Calculations on the recoil ejection of Br from the surface of reconstructed bare monoclinic HfO₂(001) with O then replaced by 2 Br at 0.9 per nm² (outermost Br atom with 1 Br-Hf bond to the surface, 6.005 eV recoil along the outward surface normal, 1.06 nm² cell, 0 K, single trajectory) with r2SCAN molecular dynamics (remark: the fragment may still share charge with the slab where its flight was stopped) yield a height of the Br atom above its initial position at 138.26 fs of 3.54 Å.